DFT results

Al (space group Fm-3m, No. 225), isolated [100] nanowire with a diameter of 2.35 nm, made, 109 atoms per unit cell, T = 300 K, transport along the wire axis | r2SCAN meta-GGA (remark: not checked against measurements; the k-mesh may miscount a channel) | conductance in the ballistic limit (Fermi energy shifted by -0.2 eV): 62.6 G₀ | conductance in the ballistic limit (Fermi energy shifted by -0.1 eV): 59.0 G₀ | conductance in the ballistic limit (Fermi energy shifted by +0.1 eV): 61.0 G₀ | conductance in the ballistic limit (Fermi energy shifted by +0.2 eV): 57.0 G₀
Au (space group Fm-3m, No. 225), isolated [100] nanowire with a diameter of 0.57 nm, made, 6 atoms per unit cell, T = 300 K, transport along the wire axis | RPBE on rescaled r2SCAN geometries (remark: not checked against measurements; partly reconstructed from the ideal cut) | ballistic conductance: 3.00 G₀ | ballistic conductance normalised to cross-sectional area: 0.879 ×10¹⁵ S/m² | per-area ballistic conductance ratio (G/A)/(G/A)_bulk: 1.05 | conductivity normalised by its bulk value at the same constant τ: 1.07
Mo (space group Im-3m, No. 229), isolated [110] nanowire with a diameter of 1.27 nm, made, 36 atoms per unit cell, T = 300 K, transport along the wire axis | PBEsol + non-self-consistent spin-orbit coupling on rescaled r2SCAN geometries (remark: not checked against measurements; the k-mesh may miscount a channel) | conductance in the ballistic limit (Fermi energy shifted by -0.2 eV): 7.06 G₀ | conductance in the ballistic limit (Fermi energy shifted by -0.1 eV): 8.96 G₀ | conductance in the ballistic limit (Fermi energy shifted by +0.1 eV): 12.1 G₀ | conductance in the ballistic limit (Fermi energy shifted by +0.2 eV): 8.24 G₀
Co1 Si2 (space group Fm-3m, No. 225), isolated [100] nanowire with a diameter of 1.04 nm, made, periodic Co12Si24 cell of 36 atoms, current parallel to the wire, at 300 K | RPBE on rescaled r2SCAN geometries (remark: not checked against measurements) | ballistic conductance: 4.12 G₀ | ballistic conductance normalised to cross-sectional area: 0.367 ×10¹⁵ S/m² | per-area ballistic conductance ratio (G/A)/(G/A)_bulk: 0.466 | conductivity normalised by its bulk value at the same constant τ: 0.177 | majority-spin fraction of the ballistic conductance: 49 %
Ir1 Si1 (space group Pnma, No. 62), isolated [001] nanowire with a diameter of 0.42 nm, made, periodic Ir3Si3 cell of 6 atoms, current parallel to the wire, at 300 K | RPBE on rescaled r2SCAN geometries (remark: not checked against measurements; partly reconstructed from the ideal cut; gapped, so only thermal carriers conduct and the value is very unsure) | ballistic conductance: 0.0315 G₀ | ballistic conductance normalised to cross-sectional area: 0.0177 ×10¹⁵ S/m² | per-area ballistic conductance ratio (G/A)/(G/A)_bulk: 0.0545 | conductivity normalised by its bulk value at the same constant τ: 0.0202
Si2 W1 (space group I4/mmm, No. 139), isolated [100] nanowire with a diameter of 1.26 nm, made, periodic W10Si20 cell of 30 atoms, current parallel to the wire, at 300 K | RPBE on rescaled r2SCAN geometries (remark: not checked against measurements) | ballistic conductance: 5.48 G₀ | ballistic conductance normalised to cross-sectional area: 0.332 ×10¹⁵ S/m² | per-area ballistic conductance ratio (G/A)/(G/A)_bulk: 2.54 | conductivity normalised by its bulk value at the same constant τ: 0.935
Nb1 Si2 (space group P6222, No. 180), isolated [2-1-10] nanowire with a diameter of 0.84 nm, made, periodic Nb6Si12 cell of 18 atoms, current parallel to the wire, at 300 K | PBEsol + non-self-consistent spin-orbit coupling on rescaled r2SCAN geometries (remark: not checked against measurements; partly reconstructed from the ideal cut) | conductance in the ballistic limit (Fermi energy shifted by -0.2 eV): 3.71 G₀ | conductance in the ballistic limit (Fermi energy shifted by -0.1 eV): 4.56 G₀ | conductance in the ballistic limit (Fermi energy shifted by +0.1 eV): 2.25 G₀ | conductance in the ballistic limit (Fermi energy shifted by +0.2 eV): 3.32 G₀
Cu (space group Fm-3m), free-standing 0.61 nm diameter [100] nanowire, 9 atoms per repeat, 300 K, current along the wire | r2SCAN meta-GGA (remark: not checked against measurements) | conductance in the ballistic limit (Fermi energy shifted by -0.2 eV): 3.34 G₀ | conductance in the ballistic limit (Fermi energy shifted by -0.1 eV): 4.82 G₀ | conductance in the ballistic limit (Fermi energy shifted by +0.1 eV): 5.98 G₀ | conductance in the ballistic limit (Fermi energy shifted by +0.2 eV): 6.01 G₀
Pt (space group Fm-3m, No. 225), isolated [111] nanowire with a diameter of 0.44 nm, made, 7 atoms per unit cell, T = 300 K, transport along the wire axis | r2SCAN on rescaled PBEsol geometries (remark: not checked against measurements; very sensitive to the Fermi level) | ballistic conductance: 1.74 G₀ | ballistic conductance normalised to cross-sectional area: 0.858 ×10¹⁵ S/m² | per-area ballistic conductance ratio (G/A)/(G/A)_bulk: 0.428 | conductivity normalised by its bulk value at the same constant τ: 0.513 | majority-spin fraction of the ballistic conductance: 60 %
Co (space group Fm-3m, No. 225), isolated [110] nanowire with a diameter of 0.46 nm, made, 4 atoms per unit cell, T = 300 K, transport along the wire axis | r2SCAN on rescaled PBEsol geometries (remark: not checked against measurements) | conductance in the ballistic limit (Fermi energy shifted by -0.2 eV): 2.85 G₀ | conductance in the ballistic limit (Fermi energy shifted by -0.1 eV): 3.28 G₀ | conductance in the ballistic limit (Fermi energy shifted by +0.1 eV): 3.97 G₀ | conductance in the ballistic limit (Fermi energy shifted by +0.2 eV): 3.66 G₀
Al1 Co1 (space group Pm-3m, No. 221), isolated [110] nanowire with a diameter of 0.85 nm, made, periodic Al10Co10 cell of 20 atoms, current parallel to the wire, at 300 K | GGA-PBEsol (remark: not checked against measurements) | ballistic conductance: 4.72 G₀ | ballistic conductance normalised to cross-sectional area: 0.649 ×10¹⁵ S/m² | per-area ballistic conductance ratio (G/A)/(G/A)_bulk: 1.49 | conductivity normalised by its bulk value at the same constant τ: 0.586 | majority-spin fraction of the ballistic conductance: 62 %
Si1 Ti1 (space group Pnma, No. 62), isolated [100] nanowire with a diameter of 0.42 nm, made, periodic Ti3Si3 cell of 6 atoms, current parallel to the wire, at 300 K | PBEsol on rescaled r2SCAN geometries (remark: not checked against measurements; partly reconstructed from the ideal cut) | conductance in the ballistic limit (Fermi energy shifted by -0.2 eV): 0.916 G₀ | conductance in the ballistic limit (Fermi energy shifted by -0.1 eV): 0.319 G₀ | conductance in the ballistic limit (Fermi energy shifted by +0.1 eV): 0.370 G₀ | conductance in the ballistic limit (Fermi energy shifted by +0.2 eV): 0.947 G₀
Si2 Ti1 (space group Fddd, No. 70), isolated [100] nanowire with a diameter of 0.95 nm, made, crystal axes a, b, c in increasing length, each repeating unit containing 24 atoms as Ti8Si16, conduction along the wire length at 300 K | r2SCAN meta-GGA (remark: not checked against measurements; partly reconstructed from the ideal cut; magnetic here, unlike the bulk, perhaps spuriously; functionals differ widely on its moments; its moments gain little, and may vanish with more k-points) | ballistic conductance: 2.41 G₀ | ballistic conductance normalised to cross-sectional area: 0.266 ×10¹⁵ S/m² | per-area ballistic conductance ratio (G/A)/(G/A)_bulk: 0.398 | conductivity normalised by its bulk value at the same constant τ: 0.130 | majority-spin fraction of the ballistic conductance: 57 %
Al3Sc (space group Pm-3m), free-standing 0.92 nm diameter [100] nanowire, 16 atoms per repeat, as Al12Sc4, 300 K, current along the wire | PBEsol on rescaled r2SCAN geometries (remark: not checked against measurements; very sensitive to the Fermi level) | conductance in the ballistic limit (Fermi energy shifted by -0.2 eV): 4.54 G₀ | conductance in the ballistic limit (Fermi energy shifted by -0.1 eV): 5.65 G₀ | conductance in the ballistic limit (Fermi energy shifted by +0.1 eV): 3.92 G₀ | conductance in the ballistic limit (Fermi energy shifted by +0.2 eV): 5.58 G₀
Al1 Ti1 (space group P4/mmm, No. 123), isolated [100] nanowire with a diameter of 0.45 nm, made, indices of the four-atom cell, 4 atoms per repeat, as Al2Ti2, 300 K, current along the wire | PBEsol on rescaled r2SCAN geometries (remark: not checked against measurements) | ballistic conductance: 2.00 G₀ | ballistic conductance normalised to cross-sectional area: 0.970 ×10¹⁵ S/m² | per-area ballistic conductance ratio (G/A)/(G/A)_bulk: 1.08 | conductivity normalised by its bulk value at the same constant τ: 1.11 | majority-spin fraction of the ballistic conductance: 0.0 %
Nb (space group Im-3m, No. 229), isolated [110] nanowire with a diameter of 1.09 nm, made, 24 atoms per unit cell, T = 300 K, transport along the wire axis | r2SCAN meta-GGA (remark: not checked against measurements; magnetic here, unlike the bulk, perhaps spuriously; functionals differ widely on its moments; the k-mesh may miscount a channel) | ballistic conductance: 7.63 G₀ | ballistic conductance normalised to cross-sectional area: 0.632 ×10¹⁵ S/m² | per-area ballistic conductance ratio (G/A)/(G/A)_bulk: 0.342 | conductivity normalised by its bulk value at the same constant τ: 0.163 | max(Gup, G_down)/G_total in the ballistic limit: 50 %
TiN (space group Fm-3m), free-standing 0.83 nm diameter [100] nanowire, 24 atoms per repeat, as Ti12N12, 300 K, current along the wire | PBEsol on rescaled r2SCAN geometries (remark: not checked against measurements) | conductance in the ballistic limit (Fermi energy shifted by -0.2 eV): 6.48 G₀ | conductance in the ballistic limit (Fermi energy shifted by -0.1 eV): 7.49 G₀ | conductance in the ballistic limit (Fermi energy shifted by +0.1 eV): 7.99 G₀ | conductance in the ballistic limit (Fermi energy shifted by +0.2 eV): 7.97 G₀
Al1 Ni1 (space group Pm-3m, No. 221), isolated [100] nanowire with a diameter of 0.46 nm, made, periodic Al2Ni2 cell of 4 atoms, current parallel to the wire, at 300 K | r2SCAN meta-GGA (remark: not checked against measurements; the relaxation wasn't fully converged; magnetic here, unlike the bulk, perhaps spuriously; its moments gain little, and may vanish with more k-points) | ballistic conductance: 3.59 G₀ | ballistic conductance normalised to cross-sectional area: 1.70 ×10¹⁵ S/m² | per-area ballistic conductance ratio (G/A)/(G/A)_bulk: 1.72 | conductivity normalised by its bulk value at the same constant τ: 1.32 | majority-spin fraction of the ballistic conductance: 57 %
As1 Nb1 (space group I41md, No. 109), isolated [100] nanowire with a diameter of 0.62 nm, made, periodic Nb3As3 cell of 6 atoms, current parallel to the wire, at 300 K | RPBE on rescaled r2SCAN geometries (remark: not checked against measurements) | conductance in the ballistic limit (Fermi energy shifted by -0.2 eV): 4.98 G₀ | conductance in the ballistic limit (Fermi energy shifted by -0.1 eV): 4.90 G₀ | conductance in the ballistic limit (Fermi energy shifted by +0.1 eV): 4.97 G₀ | conductance in the ballistic limit (Fermi energy shifted by +0.2 eV): 4.52 G₀
Rh (space group Fm-3m, No. 225), isolated [100] nanowire with a diameter of 0.98 nm, made, 21 atoms per unit cell, T = 300 K, transport along the wire axis | RPBE on rescaled r2SCAN geometries (remark: not checked against measurements; functionals differ widely on its moments) | ballistic conductance: 11.0 G₀ | ballistic conductance normalised to cross-sectional area: 1.09 ×10¹⁵ S/m² | per-area ballistic conductance ratio (G/A)/(G/A)_bulk: 0.468 | conductivity normalised by its bulk value at the same constant τ: 0.174
N1 Ta1 (space group P-6m2, No. 187), isolated [0001] nanowire with a diameter of 1.07 nm, made, periodic Ta12N12 cell of 24 atoms, current parallel to the wire, at 300 K | r2SCAN meta-GGA (remark: not checked against measurements; magnetic here, unlike the bulk, perhaps spuriously; functionals differ widely on its moments) | ballistic conductance: 5.61 G₀ | ballistic conductance normalised to cross-sectional area: 0.485 ×10¹⁵ S/m² | per-area ballistic conductance ratio (G/A)/(G/A)_bulk: 20.5 | conductivity normalised by its bulk value at the same constant τ: 25.4 | max(Gup, G_down)/G_total in the ballistic limit: 50 %
C1 W1 (space group P-6m2, No. 187), isolated [2-1-10] nanowire with a diameter of 1.21 nm, made, periodic W16C16 cell of 32 atoms, current parallel to the wire, at 300 K | PBEsol on rescaled r2SCAN geometries (remark: not checked against measurements; functionals differ widely on its moments; its moments gain little, and may vanish with more k-points) | ballistic conductance: 8.51 G₀ | ballistic conductance normalised to cross-sectional area: 0.580 ×10¹⁵ S/m² | per-area ballistic conductance ratio (G/A)/(G/A)_bulk: 1.91 | conductivity normalised by its bulk value at the same constant τ: 1.15 | majority-spin fraction of the ballistic conductance: 48 %
Al1 Ir1 (space group Pm-3m, No. 221), isolated [100] nanowire with a diameter of 1.85 nm, made, periodic Al30Ir30 cell of 60 atoms, current parallel to the wire, at 300 K | r2SCAN meta-GGA (remark: not checked against measurements; the k-mesh may miscount a channel) | conductance in the ballistic limit (Fermi energy shifted by -0.2 eV): 23.0 G₀ | conductance in the ballistic limit (Fermi energy shifted by -0.1 eV): 21.3 G₀ | conductance in the ballistic limit (Fermi energy shifted by +0.1 eV): 21.6 G₀ | conductance in the ballistic limit (Fermi energy shifted by +0.2 eV): 20.3 G₀
Ag (space group Fm-3m, No. 225), isolated [111] nanowire with a diameter of 0.77 nm, made, 19 atoms per unit cell, T = 300 K, transport along the wire axis | PBEsol on rescaled r2SCAN geometries (remark: not checked against measurements) | ballistic conductance: 5.88 G₀ | ballistic conductance normalised to cross-sectional area: 1.01 ×10¹⁵ S/m² | per-area ballistic conductance ratio (G/A)/(G/A)_bulk: 1.15 | conductivity normalised by its bulk value at the same constant τ: 0.833
P1 Ta1 (space group I41md, No. 109), isolated [110] nanowire with a diameter of 0.92 nm, made, periodic Ta10P10 cell of 20 atoms, current parallel to the wire, at 300 K | PBEsol on rescaled r2SCAN geometries (remark: not checked against measurements) | conductance in the ballistic limit (Fermi energy shifted by -0.2 eV): 4.67 G₀ | conductance in the ballistic limit (Fermi energy shifted by -0.1 eV): 4.14 G₀ | conductance in the ballistic limit (Fermi energy shifted by +0.1 eV): 3.81 G₀ | conductance in the ballistic limit (Fermi energy shifted by +0.2 eV): 3.35 G₀
RhSi (space group P213), free-standing 1.04 nm diameter [111] nanowire, 54 atoms per repeat, as Rh27Si27, 300 K, current along the wire | r2SCAN meta-GGA (remark: not checked against measurements; partly reconstructed from the ideal cut) | ballistic conductance: 0.900 G₀ | ballistic conductance normalised to cross-sectional area: 0.0815 ×10¹⁵ S/m² | per-area ballistic conductance ratio (G/A)/(G/A)_bulk: 0.816 | conductivity normalised by its bulk value at the same constant τ: 0.147
RhAl (space group Pm-3m), free-standing 1.2 nm diameter [110] nanowire, 36 atoms per repeat, as Al18Rh18, 300 K, current along the wire | PBEsol + non-self-consistent spin-orbit coupling on rescaled r2SCAN geometries (remark: not checked against measurements; a slightly lower magnetic state may exist) | conductance in the ballistic limit (Fermi energy shifted by -0.2 eV): 6.60 G₀ | conductance in the ballistic limit (Fermi energy shifted by -0.1 eV): 8.39 G₀ | conductance in the ballistic limit (Fermi energy shifted by +0.1 eV): 9.17 G₀ | conductance in the ballistic limit (Fermi energy shifted by +0.2 eV): 6.61 G₀
Ir (space group Fm-3m, No. 225), isolated [111] nanowire with a diameter of 1.22 nm, made, 55 atoms per unit cell, T = 300 K, transport along the wire axis | r2SCAN meta-GGA (remark: not checked against measurements) | conductance in the ballistic limit (Fermi energy shifted by -0.2 eV): 12.4 G₀ | conductance in the ballistic limit (Fermi energy shifted by -0.1 eV): 9.42 G₀ | conductance in the ballistic limit (Fermi energy shifted by +0.1 eV): 7.67 G₀ | conductance in the ballistic limit (Fermi energy shifted by +0.2 eV): 8.91 G₀
Ni1 Si1 (space group Pnma, No. 62), isolated [001] nanowire with a diameter of 0.74 nm, made, periodic Ni10Si10 cell of 20 atoms, current parallel to the wire, at 300 K | RPBE on rescaled r2SCAN geometries (remark: not checked against measurements; partly reconstructed from the ideal cut; very sensitive to the Fermi level) | conductance in the ballistic limit (Fermi energy shifted by -0.2 eV): 1.60 G₀ | conductance in the ballistic limit (Fermi energy shifted by -0.1 eV): 1.53 G₀ | conductance in the ballistic limit (Fermi energy shifted by +0.1 eV): 3.89 G₀ | conductance in the ballistic limit (Fermi energy shifted by +0.2 eV): 3.11 G₀
Al3 Ti1 (space group I4/mmm, No. 139), isolated [100] nanowire with a diameter of 0.46 nm, made, D022 structure, 4 atoms per repeat, as Al3Ti, 300 K, current along the wire | RPBE on rescaled r2SCAN geometries (remark: not checked against measurements; functionals differ widely on its moments) | conductance in the ballistic limit (Fermi energy shifted by -0.2 eV): 2.15 G₀ | conductance in the ballistic limit (Fermi energy shifted by -0.1 eV): 1.82 G₀ | conductance in the ballistic limit (Fermi energy shifted by +0.1 eV): 1.46 G₀ | conductance in the ballistic limit (Fermi energy shifted by +0.2 eV): 2.07 G₀
RuAl (space group Pm-3m), free-standing 1.56 nm diameter [111] nanowire, 74 atoms per repeat, as Al37Ru37, 300 K, current along the wire | PBEsol on rescaled r2SCAN geometries (remark: not checked against measurements; functionals differ widely on its moments; the k-mesh may miscount a channel) | ballistic conductance: 12.1 G₀ | ballistic conductance normalised to cross-sectional area: 0.494 ×10¹⁵ S/m² | per-area ballistic conductance ratio (G/A)/(G/A)_bulk: 0.355 | conductivity normalised by its bulk value at the same constant τ: 0.127
Os (space group P63/mmc, No. 194), isolated [0001] nanowire with a diameter of 0.46 nm, made, 5 atoms per unit cell, T = 300 K, transport along the wire axis | r2SCAN meta-GGA (remark: not checked against measurements; the relaxation wasn't fully converged; magnetic here, unlike the bulk, perhaps spuriously; functionals differ widely on its moments; a lower magnetic state may have been missed) | conductance in the ballistic limit (Fermi energy shifted by -0.2 eV): 4.56 G₀ | conductance in the ballistic limit (Fermi energy shifted by -0.1 eV): 4.03 G₀ | conductance in the ballistic limit (Fermi energy shifted by +0.1 eV): 3.70 G₀ | conductance in the ballistic limit (Fermi energy shifted by +0.2 eV): 2.99 G₀